According to CCSD(T)//PBE0-D3(BJ), the gas-phase reaction BH2(NEtMe) → BH(NEtMe) + H (remark: not checked against measurements) has a bond dissociation energy at 298 K (as an enthalpy) of 443.7 kJ/mol.
According to PBE0-D3(BJ), the gas-phase reaction MoO2(NEtMe)2 → MoO2(NEtMe) + NEtMe (remark: not checked against measurements) has a bond dissociation energy at 298 K (as an enthalpy) of 316.7 kJ/mol and a reaction entropy ΔS$_r$ (298 K, 1 bar) of 202 J/(mol K).
According to r²SCAN-D4//PBE0-D3(BJ), the gas-phase reaction HfCl3(NEt2) → HfCl2(NEt2) + Cl (remark: not checked against measurements) has a bond dissociation energy at 298 K (as an enthalpy) of 513.3 kJ/mol.
At the ωB97M-V//PBE0-D3(BJ) level, the gas-phase reaction HfHCl3 → HfHCl2 + Cl (remark: not checked against measurements) shows a bond dissociation energy at 298 K (as an enthalpy) of 523.0 kJ/mol, a reaction free energy at 298 K and 1 bar of 480 kJ/mol, a reaction free energy at 500 K and 1 bar of 450 kJ/mol and a reaction free energy at 700 K and 1 bar of 420 kJ/mol.
At the ωB97M(2)//PBE0-D3(BJ) level, the gas-phase reaction ZnMe(GeH3) → ZnMe + GeH3 shows a bond dissociation energy at 298 K (as an enthalpy) of 288.5 kJ/mol.
According to ωB97M(2)//PBE0-D3(BJ), the gas-phase reaction AlBr3(NHMe2) → AlBr3 + HNMe2 (remark: this method missed its lab check) has a bond dissociation energy at 298 K (as an enthalpy) of 179.0 kJ/mol.
According to ωB97M(2)//PBE0-D3(BJ), the gas-phase reaction AlMe2(Me-amd) → AlMe2 + Me-amd (Me-amd: N,N'-dimethylacetamidinato) (remark: not checked against measurements) has a bond dissociation energy at 298 K (as an enthalpy) of 505.2 kJ/mol.
At the ωB97M(2)//PBE0-D3(BJ) level, the gas-phase reaction HfBr(NMe2)3 → HfBr(NMe2)2 + NMe2 (remark: not checked against measurements) shows a bond dissociation energy at 298 K (as an enthalpy) of 412.9 kJ/mol.